Computed values

We ran r²SCAN on an O atom (bonded to 2 In and 2 Zn; 2.83 Å from the defect) at an O vacancy holding one H (charge +1; as H on metal; the missing O was bonded to 3 In and 1 Zn; nearest metals In at 2.0 Å, In at 2.3 Å, In at 2.5 Å, Zn at 2.6 Å and Zn at 2.6 Å) in amorphous In-Zn-O with In:Zn = 1:1 (remark: such values missed their lab check; a learned potential made the glass) and found that its oxygen-17 quadrupolar coupling C_Q is -2.36 MHz and its η (EFG) is 0.61.

When wurtzite-type AlN with lithium substituted on 4.17% and vanadium on 4.17% of the cation sites (zero pressure, single Al44Li2V2N48 SQS realization, uniform (no nucleation or domain walls) switching through the layered hexagonal structure) is calculated with HSE06 on r²SCAN+rVV10 geometries (remark: not checked against measurements), the activation barrier for ferroelectric switching is 169.2 meV per formula unit.

When the reaction [C5H4N]* + Ru(PhEt)(Et-chd) → [C5H4N]Ru(PhEt)* + Et-chd (Ru(PhEt)(Et-chd) = (1-ethyl-1,4-cyclohexadiene)(ethylbenzene)ruthenium) at a full inhibitor layer of pyridine (bound by pyridine → C5H4N* + ½ H2; 4.5 per nm²) on TiN(100) (clean surface) (surface cell area 1.78 nm², p = 10 Pa) is calculated with transition-state theory on rev-vdW-DF2//r²SCAN+rVV10 (remark: not checked against measurements; from a constrained structure, not a true saddle; its electronic state is in doubt; the final products' energy is unknown; with estimated vibrations), the log10 of the net turnover frequency in s⁻¹ at 150 °C, neglecting competing reactions is -69.9, the log10 of the net turnover frequency in s⁻¹ at 250 °C, neglecting competing reactions is -56.8 and the log10 of the net turnover frequency in s⁻¹ at 350 °C, neglecting competing reactions is -47.9.

We ran LDA on wurtzite Al0.67Sc0.33N with 2.08% Ca on the cation sublattice and 2.08% O on the anion sublattice (σ = 0, single SQS configuration, Al31Sc16CaN47O) (remark: the same calculation in r2SCAN+rVV10 missed its lab check) and found that its ε∞ perpendicular to c is 5.37 and its ε∞ (E ∥ c) is 5.65.

We ran ωB97M-V/C-PCM//B3LYP-D4 with no outer waters and a literature proton hydration energy on [Al(C6H4O2)(H2O)4]⁺(aq) = [Al(C6H4O2)(OH)(H2O)3](aq) + H⁺(aq) (ligand, in any protonation state: catecholate) (remark: the same calculation in ωB97M-V/SMD missed its lab check) and found that its acid dissociation constant (pKa) at 25 °C is -1.3.

When SiHBr3 adsorbate on the silicon-terminated (112) face of tetragonal-phase MoSi2 is calculated with rev-vdW-DF2, the longest bromine-silicon bond length in the adsorbate is 2.23 angstrom and the d(Si–H) in the adsorbate is 1.48 angstrom.

We ran rev-vdW-DF2 on Ta(C2H4)(CH3)3Cl* on Al-terminated Al3Ta(110) and found that its net Bader charge of the adsorbate is -1.91 e, its adsorption-induced work function shift Δφ for a surface area of 1.4 nm² per adsorbate is 0.21 eV and its highest unscaled harmonic adsorbate frequency ω_max is 3083 cm⁻¹.

When Rh on Ti's site in tetragonal BaTiO3 (P4mm) is calculated with HSE (remark: the perfect host is probably unstable at 0 K), the d_min(Rh–O), q = +3 is 1.84 angstrom, the off-center displacement of Rh (charge state +3) is 0.13 angstrom, the d_min(Rh–O), q = +2 is 1.85 angstrom, the off-center displacement of Rh (charge state +2) is 0.13 angstrom, the d_min(Rh–O), q = +1 is 1.87 angstrom and the off-center displacement of Rh (charge state +1) is 0.14 angstrom.

When a free-standing (010) film of 2 cation layers cut from non-polar orthorhombic (Pbcn) Hf0.5Zr0.5O2 (indexed on a 4.9 × 5.7 × 5.2 Å cell, Hf and Zr in alternate planes, bare) is calculated with r²SCAN on r²SCAN+rVV10 geometries (remark: not checked against measurements), the E_rel of the parent crystal (reference: bulk monoclinic P21/c) is 107.4 meV per cation.

We ran LAK on r²SCAN geometries on an O atom (bonded to 2 In, 1 Ga and 1 Zn at 1.97 to 2.27 Å) in a-In–Ga–Zn–O with cation ratio In:Ga:Zn = 3:1:1 (quenched sample no. 1, free of defects) (remark: such values missed their lab check; a learned potential made the glass) and found that its oxygen-17 quadrupolar coupling C_Q is 1.02 MHz.

When SiF2/H/Si0.5Ge0.5(100)-(2×1) with 1 ML H, i.e. one H per surface dimer atom (intact molecule, surface coverage 0.82 nm^-2) is calculated with r²SCAN+rVV10 (remark: not checked against measurements; one random arrangement of the alloy; at best metastable, as a reacted form is lower in r2SCAN+rVV10), the ΔE_ads (negative means binding) is -0.48 eV.

When an In atom (bonded to 5 O at 2.04 to 2.41 Å) in a-InGaZnO4 cooled at a rate of 270 × 10¹² K/s (quenched sample no. 6, free of defects) is calculated with r²SCAN with semicore states (remark: such values missed their lab check, which had only other elements; a learned potential made the glass), the ¹¹⁵In NMR quadrupolar coupling parameter C_Q is 246 MHz.

When one impact of a neutral 25 eV Ar atom on amorphous SiO2 with 4.1 Si-CH3 per nm² (incident along the normal, aimed at a point 0.1 Å from the highest Si atom, on a line that passes 1.28 Å from H 1.7 Å above the top and 1.40 Å from C 0.8 Å above the top, slab at 0 K, at the moment of the greatest force on the projectile) is calculated with r²SCAN molecular dynamics (remark: the total energy wasn't well conserved; one trajectory, not a mean; a learned potential made the glass), the kinetic energy of the projectile is 3.91 eV.

When the reaction O-H* + ZrCl4 → O-ZrCl3* + HCl (first ligand exchange) on OH/H-terminated Si(100)-(2×1) (one of each per dimer, all OH on the same side of the dimer row) (calculated in a cell of 1.18 square nanometers) is calculated with HSE06-D3(BJ)//r²SCAN+rVV10 (remark: its k-points omit Γ, so the gap may be too wide), the calculated pre-reaction bandgap of the thin slab with surface states included is 1.99 eV, the vacuum-aligned highest occupied eigenvalue of the initial slab is -5.25 eV, the slab ε_LUMO referenced to the vacuum level (before reaction) is -3.26 eV, the calculated thin-slab band gap with surface states for the activated complex is 1.99 eV, the calculated thin-slab band gap including surface states after the reaction and removal of any gaseous product is 1.99 eV and the energy of the slab's highest occupied state with respect to vacuum after reaction and desorption of any gaseous byproduct is -6.27 eV.

When one W atom filling a single Si vacancy 2.1 Å beneath the Sc-terminated (010) facet of ScSi (axes c < a < b, W relaxes off the site) is calculated with rev-vdW-DF2 (remark: this method missed its lab check on pure metals; a host atom moved far off its site; reference state: run without spin, though it may be magnetic), the segregation energy relative to the equivalent site 5.4 Å below the surface (negative if this site is favored) is -0.48 eV.

We ran r²SCAN on B on Ga's site next to a vacancy of N in wurtzite GaN (P63mc) (charge +1, atom: N with 1 B at 1.53 Å and 3 Ga at 2.03 to 2.04 Å, 1.5 Å from the defect) (remark: the vacancy's electrons may be shared out unevenly) and found that its net Bader charge on N in the ground state is -1.83 e and its Bader charge difference Δq of N (defective minus pristine crystal) is -0.22 e.